Calculated properties

We ran RPBE on rhombohedral Fe2Co4PbSi in R-3m, no. 166 (biaxially strained by -1% in the (0001) plane) and found that its calculated band gap is 0.0 eV.
We ran r2SCANh on rhombohedral ordered Cd0.5Zn0.5S0.75Se0.25 in R3m, no. 160 (under uniaxial strain of +1.5% in the [0001] direction) and found that its calculated band gap is 1.4 eV.
We ran HSE06+D3(BJ) on MgZnNI in R3m (at 16 GPa) and found that its calculated band gap is 1.0 eV.
We ran optB88-vdW on monoclinic HfSi2N4 in Cc, no. 9 (under 2 GPa) and found that its calculated band gap is 2.0 eV.
When trigonal Hg3Zn3S5Te in P3m1, no. 156 is calculated with PBE, the calculated band gap is 0.0 eV.
When low quartz (SiO2) (ε_biax = -4.5% in the (0001) plane, all other strains zero) is calculated with GLLB-SC, the calculated band gap is 10.0 eV. As measured, unstrained SiO2 (quartz, P3121) has a band gap of 9.3 eV (single crystal, 298 K, indirect).
When zinc-blende AlP (under uniaxial strain of -1.5% in the [001] direction) is calculated with PBEsol, the calculated band gap is 1.3 eV. Experiment gives unstrained AlP (F-43m) a band gap of 2.43 eV.
We ran HSE06@PBE on a 2D sheet of ordered In0.75Ga0.25Se (biaxial strain ε∥ = +1%) and found that its calculated band gap is 2.2 eV.